Compound	Space group	Case	Functional	Calculated band gap [eV]
Ba2SnTiO6	Amm2	-	LDA	2.2
Ru3Rh	Pm-3m	(110) biaxial strain, ε = +1%	PBEsol	0.0
CaGa2Se4	I-4	-	GLLB-SC	3.9
ZrHfO4	P-4m2	+2% biaxial strain in the (001) plane, other dimensions held	GW (G0W0 from PBE)	5.5